DFT results

According to r2SCAN+rVV10 shifted to the HSE06 gap, LaAg3Se3 (space group R-3) has a calculated absorption onset energy minus bandgap of 0.07 eV, a direct absorption onset at α = 10 μm⁻¹ of 2.96 eV, an absorption coefficient at 589 nm from direct transitions of 2.0 per μm and an ideal solar cell efficiency for a 0.5 μm thick absorber with direct absorption only of 23.3 %.